Simulation summary

crystal; symmetry; system; theory; remark; result
monoclinic WMo3S3Se5; Pm, No. 6; Cl atom occupying a S lattice site (site 1 of 3), 1 out of 6; r2SCAN+D3(BJ); -; "length of lattice vector a 5.635 Å; cell length b 3.268 Å; c-axis lattice parameter 12.81 Å; average nearest-neighbor distance at the 3-coordinate dopant site 2.524 Å; relative change in mean atomic volume 0.462 %"
tetragonal Zr5Fe4Rh(101) surface; P4/mmm, No. 123; 9.3 Å thick; r2SCAN; -; net magnetization 0.45 μB per atom
tetragonal Y5SbBi4; I4/m, No. 87; -; MACE-MPA-0 (machine-learned potential); -; bulk modulus 53 GPa
Cs2OsO4; I-42m; -; HSE06; -; "crystal density 4.169 g/cc; average nearest-neighbor distance ⟨dNN⟩ 2.130 Å; length of lattice vector a 6.887 Å; c-axis lattice parameter 8.732 Å; mean separation ⟨d⟩ between cesium and its 4 closest neighbors 3.010 Å"
monoclinic Sn3Si13; Cm, No. 8; As atom occupying a Si lattice site (site 5 of 13), 1 out of 26; PBEsol; doubtful: it relaxed to a cell whose proportions differ from the given one's by over 8%; substitutional energy 0.38 eV
rhombohedral Li2PdTeO6; R3, No. 146; Sb atom occupying a Te lattice site, 1 out of 4; PBEsol; -; substitutional energy 0.38 eV
monoclinic Ag2Al2SSe3(100) surface; C2, No. 5; 5.4 Å thick; HSE06; -; computed direct gap Eg,dir 2.571 eV
orthorhombic VPt2Pd6(100) surface; Fmmm, No. 69; 3.8 Å thick; HSE06; -; computed E_gap 0.00 eV
monoclinic CrPd2O6; C2/m, No. 12; free-standing 2D crystal, 1 monolayer; r2SCAN+rVV10; -; cleaving energy 0.39 J m⁻²
UCd2O5; C2/c; N substituting for O (site 2 of 3), 1 in 20; SOGGA11; -; "net μ_spin per cell 1 Bohr magnetons; largest atomic spin magnetic moment 0.487 Bohr magnetons"
trigonal molybdenum phosphide; P3m1, No. 156; -; r2SCAN; -; electronic density of states near the Fermi level (within about 0.4 eV) 0.393 states/eV per atom
tetragonal MgZrGa6; P4/mmm, No. 123; Hg atom occupying a Ga lattice site (site 2 of 2), 1 out of 24; r2SCAN; -; "length of lattice vector a 5.870 Å; c-axis lattice parameter 4.040 Å; average nearest-neighbor distance at the 12-coordinate dopant site 2.955 Å; relative change in mean atomic volume 1.056 %"
monoclinic Ti3CuAl2(001) surface; P2/m, No. 10; 6.8 Å thick; HSE06; -; electronic density of states near the Fermi level (within about 0.2 eV) 0.741 states/eV per atom
orthorhombic LaZn2GaGe; Imm2, No. 44; -; EV93; -; computed E_gap 0.00 eV
orthorhombic Ag2H2F5(010) surface; Immm, No. 71; 7.2 Å thick; r2SCAN; -; electronic density of states near the Fermi level (within about 0.2 eV) 0.569 states/eV per atom
CuCo2Sn2; Pmma; Al substituting for Sn (6-fold site), 25% Al; PBEsol+DMFT; -; "maximum long-time d-shell magnetic moment in the paramagnetic phase 0.269 Bohr magnetons; max. d-shell μ_inst 1.381 Bohr magnetons"